Computed values

DFT-r2SCAN run on GeSi2 (space group Imm2, No. 44), biaxial ε∥ = +0.8%, (001) plane finished: energy relative to the unstrained cell = 1.349 meV/atom, mean in-plane stress, positive in tension = 1.369 GPa
DFT (LDA) run on Si2C3 (space group I-4m2, No. 119), [001] axis strained uniaxially by -2.4% finished: energy relative to the unstrained cell = 7.325 meV/atom, uniaxial stress, positive in tension = -10.50 GPa
rigid-ion Morse (force field) run on cassiterite (SnO2), biaxial ε∥ = +1%, (001) plane finished: energy relative to the unstrained cell = 3.011 meV/atom, mean in-plane stress, positive in tension = 3.958 GPa
PET-OMAD-S (machine-learned potential) run on Al3Cu2Ir (space group Cmmm, No. 65), +3.6% biaxial strain parallel to (001), zero out-of-plane strain finished: energy relative to the unstrained cell = 30.48 meV/atom, mean in-plane stress, positive in tension = 9.442 GPa
CHGNet 0.3.0 (machine-learned potential) run on Pb2TaScGe2 (space group C2, No. 5), +4.5% biaxial strain parallel to (100), zero out-of-plane strain finished: energy relative to the unstrained cell = 43.61 meV/atom, mean in-plane stress, positive in tension = 6.217 GPa
DFT-PBEsol run on B3PAs2 (space group Imm2, No. 44), biaxial ε∥ = +2.4%, (100) plane finished: energy relative to the unstrained cell = 16.96 meV/atom, mean in-plane stress, positive in tension = 8.491 GPa
rev-vdW-DF2 run on Mo3WSe4Te4 (space group P-6m2, No. 187), biaxial ε∥ = -1%, (0001) plane finished: energy relative to the unstrained cell = 2.720 meV/atom, mean in-plane stress, positive in tension = -1.855 GPa
DFT (LDA) run on GaIn3Te2Se2 (space group Cm, No. 8), [100] axis strained uniaxially by -1.5% finished: energy relative to the unstrained cell = 0.481 meV/atom, uniaxial stress, positive in tension = -0.343 GPa
DFT-PBEsol run on SnSiS2Se2 (space group C2, No. 5), biaxial ε∥ = +3%, (001) plane finished: energy relative to the unstrained cell = 5.179 meV/atom, mean in-plane stress, positive in tension = 1.020 GPa
DFT-PBEsol run on VInCd2O6 (space group C2/m, No. 12), [001] axis strained uniaxially by -2% finished: energy relative to the unstrained cell = 3.434 meV/atom, uniaxial stress, positive in tension = -4.569 GPa
PET-OMAD-S+D3(BJ) (machine-learned potential) run on W4S3Se4Te (space group Cm, No. 8), [010] axis strained uniaxially by -0.8% finished: energy relative to the unstrained cell = 0.830 meV/atom, uniaxial stress, positive in tension = -1.736 GPa
PW91 run on SnZnO3 (space group C2/m, No. 12), [001] axis strained uniaxially by +3% finished: energy relative to the unstrained cell = 3.374 meV/atom, uniaxial stress, positive in tension = 2.791 GPa
PET-OMat-S (machine-learned potential) run on Mo6BaS8 Chevrel phase, biaxial ε∥ = +1.6%, (0001) plane finished: energy relative to the unstrained cell = 2.868 meV/atom, mean in-plane stress, positive in tension = 1.375 GPa
rigid-ion Morse (force field) run on TiZrBa2O6 (space group P4mm, No. 99), +3% biaxial strain parallel to (110), zero out-of-plane strain (remark: doubtful) finished: energy relative to the unstrained cell = 29.21 meV/atom, mean in-plane stress, positive in tension = 10.44 GPa
PET-MAD-S 1.6 (machine-learned potential) run on MgSeO4 (space group Cmcm, No. 63), +3% biaxial strain parallel to (001), zero out-of-plane strain finished: energy relative to the unstrained cell = 13.94 meV/atom, mean in-plane stress, positive in tension = 5.761 GPa
SevenNet-l3i5 (machine-learned potential) run on SnGe3 (space group Cm), +3% shear strain between [001] and [100] finished: energy relative to the unstrained cell = 1.390 meV/atom, shear stress = 0.555 GPa